Computed values

Compound, Symmetry, Case, Method, Result
PdAgO2, Pmmm, -, r²SCAN, E_form -0.40 eV atom⁻¹
TcTl7P8O16F16, C2/m, -, r2SCAN+rVV10, volume 16.1 Å³/atom
Sn3GeO8, P2/m, -, r²SCAN, volume 11.4 Å³/atom
Cd3MgY2As2Se4, Pm, -, r2SCAN+rVV10, E_form -1.17 eV atom⁻¹
Ta3SbSe6, P6322, -, r²SCAN, computed band gap Eg 0.00 eV
Co3AlSi4, R-3m, -, r²SCAN, computed band gap Eg 0.00 eV
YCI, C2/m, -, r2SCAN+D4, modulus of rigidity 15 GPa; E 37 GPa
Hf2MgCaN4, R-3m, -, r²SCAN, computed band gap Eg 1.16 eV
Nb8InBa8K7S32, P1, -, HSEsol, volume 28.5 Å³/atom
Ti7WRu6, R-3, (01-12) surface, r²SCAN, E_vac − EF 3.94 eV
Zr9C6As4, C2/m, -, r²SCAN, E_form -0.99 eV atom⁻¹
Cu2BeGeS4, I-42m, interstitial H, "the study of a defect (r2SCAN, against HSE06's band edges)", ΔHf of the defect at EF = E_VBM + Eg/2 in its most favorable growth limit 1.94 eV